DFT results

We ran AM05 on tetragonal InBi (space group #129) (remark: doubtful) and found that its electronic density of states near the Fermi level (within about 0.2 eV) is 0.289 states/eV per atom.

Measurements on ZnTe (F-43m) find an electron affinity of 3.5 eV (approximate value). We ran AM05 on the (11-20) surface of wurtzite ZnTe (6.4 Å thin film) and found that its electron affinity is 3.0 eV.

We ran PBEsol on rhombohedral ZnSiCS (space group #160) and found that its bulk modulus is 137 GPa.

We ran r2SCAN+rVV10 on Sn3S4TeSe (space group P3m1) and found that its calculated electronic band gap is 0.0 eV.